[rev-vdW-DF2] CdSnI3Br (space group Cm, monoclinic), atomically thin sheet, layer count 2 (remark: doubtful): VBM depth below vacuum = 6.01 eV
[DFT-PBEsol] Nb3Co4Al5 (space group Pm, monoclinic): volume per atom = 13.7 Å^3/atom
[RPBE] LaSc3N4 (space group Cmmm, orthorhombic), neutral La vacancy (VLa), 32 atoms/cell: calculated maximum bandgap in the neighbourhood of the Fermi energy = 0.588 eV, calculated energy separation between the highest filled and lowest empty states = 0.000 eV
[PBE+D3(BJ)] HfZrS6 (space group Pm, monoclinic): length of lattice vector a = 5.061 Å, unit cell dimension b = 3.593 Å, c = 8.884 Å, mass density = 4.786 g cm⁻³, mean NN distance = 2.342 Å, β angle of the conventional unit cell = 97.08 degrees
[DFT-HSE06] barium hydride (BaH2) (space group Pnma, orthorhombic), La-on-Ba substitution (LaBa), site fraction 1/8: calculated maximum bandgap in the neighbourhood of the Fermi energy = 3.436 eV, calculated energy separation between the highest filled and lowest empty states = 0.000 eV, maximum local spin moment = 0.098 μ_B
[PBE0@PBE] CsCNS (space group Pnma), (100) surface, 4.0 Å film: VBM depth below vacuum = 6.98 eV
[MACE-MPA-0 (machine-learned potential)] Pd3PtGe2Si2 (space group Cm): volume per atom = 15.7 Å^3/atom
[DFT-r2SCAN] Sn3SSe3Te2, As-on-Se substitution (AsSe) (site 3 of 3) in a sheet, 16.7% As substitution (remark: doubtful: the k-mesh, or the interpolation on it, may be too coarse): work function φ = 5.73 eV
[DFT-PBE] PdNiGe2 (space group Pmn21), (100) surface, 7.1 Å film: calculated E_gap = 0.00 eV
[DFT-PBEsol] lead(II) telluride (PbTe) (space group I4/mmm, tetragonal), neutral Te vacancy (VTe), +1% biaxial strain in the (001) plane, 32-atom supercell: average outward displacement of the defect's nearest neighbors = -0.105 Å, maximum atomic displacement in the host lattice = 0.542 Å
[DFT-PBE] MnAlO3 (space group P-1, triclinic), F-on-O substitution (FO) (site 2 of 3), site fraction 1/18: calculated energy separation between the highest filled and lowest empty states = 0.460 eV
[DFT-PBE] MnFeTe2 (space group P-3m1, trigonal) (remark: doubtful): N(E) within ~0.2 eV of E_F = 0.470 states/eV per atom, electron spin polarization in an energy window around E_F = 39.48 %